Simulation summary

[PBEsol] Sc₂S [#129], +1.5% biaxial strain in (100), no Poisson relaxation: density of states within about 0.2 eV of the Fermi level = 0.884 states/eV per atom, energy relative to the unstrained cell = 4.695 meV/atom, mean in-plane stress, positive in tension = 2.349 GPa
[PBEsol] Hf₂CB [#141]: density of states within about 0.2 eV of the Fermi level = 0.318 states/eV per atom, shear modulus (Hill average) = 141.8 GPa, Young's modulus (Hill average) = 347.5 GPa, elastic constant C11 = 461.4 GPa, elastic constant C12 = 81.50 GPa, elastic constant C13 = 82.27 GPa
[optB86b-vdW] NbNiAl2 [Pmmn]: density of states within about 0.2 eV of the Fermi level = 0.590 states/eV per atom
[LDA] Y₃C₂ [#164]: density of states within about 0.2 eV of the Fermi level = 0.437 states/eV per atom
[r2SCAN+rVV10] InAg₃ [#194]: density of states within about 0.2 eV of the Fermi level = 0.288 states/eV per atom
[OFR2] YSr₂ [#166]: density of states within about 0.2 eV of the Fermi level = 2.212 states/eV per atom, mean Fermi velocity = 1.649 10⁵ m/s
[PBEsol] D019 WCo3 [P63/mmc], -3% uniaxial strain along [0001]: density of states within about 0.2 eV of the Fermi level = 0.843 states/eV per atom, spin polarisation near the Fermi level = -3.34 %, largest spin moment on one atom = 0.190 μB, energy relative to the unstrained cell = 16.39 meV/atom, uniaxial stress, positive in tension = -15.42 GPa
[PBEsol] SnIn₃AgAu [#25], at 3 GPa: density of states within about 0.2 eV of the Fermi level = 0.356 states/eV per atom